Calculated properties

We ran r2SCAN on a Ga atom (bonded to 4 O at 1.84 to 1.89 Å) in amorphous In-Ga-Zn oxide (In:Ga:Zn = 3:2:1) (defect-free, quenched sample 6) (remark: such values missed their lab check; a learned potential made the glass) and found that its quadrupole coupling C_Q of ⁷¹Ga is -8.2 MHz and its field-gradient asymmetry η is 0.82. We ran DD-RSH-CAM on palladium replacing zirconium in ordered PbZr0.5Ti0.5O3 in R3m (remark: this charge state isn't settled) and found that its distance from the Pd atom to its nearest neighbour, O (charge +5) is 1.92 Å, its displacement of the Pd atom from the lattice site (charge +5) is 0.21 Å, its distance from the Pd atom to its nearest neighbour, O (charge 0) is 1.93 Å, its displacement of the Pd atom from the lattice site (charge 0) is 0.28 Å, its distance from the Pd atom to its nearest neighbour, O (charge -2) is 2.17 Å and its displacement of the Pd atom from the lattice site (charge -2) is 0.10 Å. We ran HSE06 on interstitial H in amorphous In-W-Zn oxide (In:W:Zn = 3:1:2) (155-atom sample no. 1, Fermi level at the conduction band minimum, against ½H2) (remark: a learned potential made the glass; the activation energy is too high, to judge by measurements on In-Ga-Zn oxides) and found that its lowest formation energy plus long-range migration barrier (charge +1) is 0.58 eV. When an N atom (bonded to C and Mo; accepting an H bond from O; one of 2 alike) of intact adsorbed Mo(NtBu)2(NMe2)2 on amorphous Al2O3 with 7.2 OH per nm² (coverage 0.45 per nm²) is calculated with r2SCAN ΔSCF on r2SCAN+rVV10 geometries (remark: its lab check passed, but had no case like this; one small patch, and a learned potential made the glass; the surface is metastable, as it has a lower form; at best metastable, as a reacted form is lower; a bond of the surface opens), the core-level N 1s binding energy (from the vacuum level of the adsorbate-free surface, calibrated to one measured line) is 402.84 eV.